Simulation summary

formula; symmetry; theory; result
CGdRu2Si; Cmcm; PBE; "mass per unit volume 8.67 g/cc; ΔE vs. competing phases -76 meV atom⁻¹; cohesive energy of the solid 6.52 eV per atom; N(E_F) 0.50 per eV per atom"
CsLiWBr6; Pmmm; r2SCAN+rVV10; "mass per unit volume 4.45 g/cc; ΔE vs. competing phases 176 meV atom⁻¹; cohesive energy of the solid 3.21 eV per atom"
AgAlP2Se6; P-31c; r2SCAN+rVV10; "mass per unit volume 4.74 g/cc; ΔE vs. competing phases -42 meV atom⁻¹; cohesive energy of the solid 3.40 eV per atom"
AlBBaF2O3; P-62c; r2SCAN; "mass per unit volume 4.47 g/cc; ΔE vs. competing phases -22 meV atom⁻¹; cohesive energy of the solid 6.21 eV per atom"
VWOs; P-3m1; r2SCAN; "mass per unit volume 16.29 g/cc; cohesive energy of the solid 7.05 eV per atom; N(E_F) 0.80 per eV per atom"
CmHfTa3C5; R3m; HSE06; mass per unit volume 13.99 g/cc
GaLiP2S6; P-31c; r2SCAN+rVV10; "mass per unit volume 2.78 g/cc; cohesive energy of the solid 3.63 eV per atom"
Ag3F6Ni; P-1; r2SCAN+U; mass per unit volume 6.21 g/cc